First-principles data

* monoclinic Ag2Se4Sn3 (C2/m, #12): r²SCAN+rVV10 formation energy from the elements -0.30 eV per atom
* triclinic C18H13N3O3 (P-1, #2): r²SCAN+rVV10 effective electron mass at 6° to the a* axis 10 m0, conduction-band effective mass at 9° to the b direction 24 m0
* rhombohedral HfIn2MgO6 (R3, #146): HSE computed E_g 4.18 eV
* monoclinic FSSr (C2/m, #12): r²SCAN energy separation between the two highest valence bands 0.16 eV